{"formula": "tetragonal Zr₂MnAu", "sg": "P4/mmm", "xc": "r2SCAN", "mean Mn spin magnetic moment including the spin polarization it induces [Bohr magnetons]": 1.91}
{"formula": "orthorhombic VCo₅Pt₆", "sg": "Immm", "xc": "r2SCAN", "zz component of the V electric-field-gradient tensor in its principal axis system [×10²¹ V/m²]": -0.38, "η of the EFG at V": 0.91, "magnitude of e²qQ/h at the V site [MHz]": 0.472, "V NQR frequency ν_NQR (highest line) [MHz]": 0.092}
{"formula": "monoclinic AlVO₄", "sg": "C2/m", "case": "molybdenum replacing vanadium (Mo(V))", "xc": "r2SCAN with HSE06 band edges", "remark": "further charges may be stable", "E_CBM - E(+/0) [eV]": 0.73}
{"formula": "orthorhombic SrCuScS₃", "sg": "Cmcm", "case": "holes", "xc": "HSE06 + SOC", "highest power factor normalised by the relaxation time at room temperature with a Seebeck coefficient of magnitude no less than 100 microvolts per K [×10¹⁰ W/(m K² s)]": 7.4}